Calculated properties

* 4H-CSi, Mg_Si-S_C pair, 4H polytype, charge +1, spin 1/2, on the quasi-cubic site of C and the quasi-cubic site of Si, about C1 symmetry, nucleus: Si with 4 C at 1.85 to 1.90 Å, 1.85 Å from the atom with the most spin: HSE06 (remark: the isotropic part lacks core polarization) smallest-magnitude principal value of the ²⁹Si hyperfine tensor 25.3 MHz, intermediate-magnitude principal value of the ²⁹Si hyperfine tensor 26.2 MHz, largest-magnitude principal value of the ²⁹Si hyperfine tensor 26.5 MHz
* Si, Ga_Si-Mn_i pair, charge 0, spin 2, about Cs symmetry, nucleus: Si with 4 Si at 2.36 to 2.42 Å and 1 Mn at 2.74 Å, 2.74 Å from the atom with the most spin: HSE06 (remark: the isotropic part lacks core polarization) smallest-magnitude principal value of the ²⁹Si hyperfine tensor -2.55 MHz, intermediate-magnitude principal value of the ²⁹Si hyperfine tensor -3.32 MHz, largest-magnitude principal value of the ²⁹Si hyperfine tensor -7.30 MHz